{"compound": "Sr5Ti5O13", "space_group": "P-1", "method": "r²SCAN+U", "modulus of rigidity (G) [GPa]": 72, "Young's modulus (Y) [GPa]": 184}